First-principles data

Task: estimate the PBEsol ΔSCF on r²SCAN geometries result for a F atom occupying a Te lattice site in CdTe (charge -1, atom: Te with 4 Cd at 2.81 to 2.99 Å, 4.6 Å from the defect) (remark: such values missed their lab check, which had only other elements).
Answer: Te 3d core-level shift relative to the perfect crystal -0.43 eV